First-principles data

* Zr2V2SnGe in Imma: r2SCAN longitudinal sound velocity vl (polycrystalline) 5.333 km/s, shear sound speed (polycrystalline) 2.611 km/s, θD from elastic constants 331.5 K
* W3Al in Pm-3n: PET-OMAD-S (machine-learned potential) longitudinal sound velocity vl (polycrystalline) 5.153 km/s, shear sound speed (polycrystalline) 2.857 km/s, θD from elastic constants 382.4 K
* Zr2AlB6 in R-3m: r2SCAN longitudinal sound velocity vl (polycrystalline) 9.657 km/s, shear sound speed (polycrystalline) 6.109 km/s, θD from elastic constants 934.9 K
* Cu7Ge in Fm-3m: GFN1-xTB (tight binding) longitudinal sound velocity vl (polycrystalline) 3.562 km/s, shear sound speed (polycrystalline) 1.407 km/s, θD from elastic constants 195.7 K
* Pb2Sb2O4BrCl in Amm2: LDA longitudinal sound velocity vl (polycrystalline) 3.696 km/s, shear sound speed (polycrystalline) 2.015 km/s, θD from elastic constants 253.9 K
* VWAl in Cmcm: PBEsol longitudinal sound velocity vl (polycrystalline) 5.579 km/s, shear sound speed (polycrystalline) 2.834 km/s, θD from elastic constants 389.4 K
* CaAg2La in Fm-3m: PET-OMAD-S (machine-learned potential) longitudinal sound velocity vl (polycrystalline) 3.372 km/s, shear sound speed (polycrystalline) 1.701 km/s, θD from elastic constants 192.1 K
* CaMgAgAlS4 in I-4: PBEsol longitudinal sound velocity vl (polycrystalline) 5.020 km/s, shear sound speed (polycrystalline) 2.016 km/s, θD from elastic constants 238.1 K
* MgSbAs in Pna21: PBEsol longitudinal sound velocity vl (polycrystalline) 3.754 km/s, shear sound speed (polycrystalline) 1.841 km/s, θD from elastic constants 196.7 K
* InGa3Al2Sb6 in Pmm2: r2SCAN longitudinal sound velocity vl (polycrystalline) 4.297 km/s, shear sound speed (polycrystalline) 2.477 km/s, θD from elastic constants 263.2 K
* Pd6Pt2Ag in Immm: PBEsol longitudinal sound velocity vl (polycrystalline) 4.600 km/s, shear sound speed (polycrystalline) 2.165 km/s, θD from elastic constants 295.3 K
* NiPdO2 in I4_122: r2SCAN longitudinal sound velocity vl (polycrystalline) 5.939 km/s, shear sound speed (polycrystalline) 2.557 km/s, θD from elastic constants 385.8 K
* WNiB in Cmcm: PBEsol longitudinal sound velocity vl (polycrystalline) 6.181 km/s, shear sound speed (polycrystalline) 3.403 km/s, θD from elastic constants 518.7 K
* Na3SH in Pm-3m: PET-OMat-S (machine-learned potential) longitudinal sound velocity vl (polycrystalline) 5.474 km/s, shear sound speed (polycrystalline) 3.377 km/s, θD from elastic constants 428.0 K
* AuMnS2 in R-3m: PBEsol longitudinal sound velocity vl (polycrystalline) 4.576 km/s, shear sound speed (polycrystalline) 2.324 km/s, θD from elastic constants 304.8 K
* LiMgHgBi in F-43m: PET-OMat-S (machine-learned potential) longitudinal sound velocity vl (polycrystalline) 2.699 km/s, shear sound speed (polycrystalline) 1.277 km/s, θD from elastic constants 149.9 K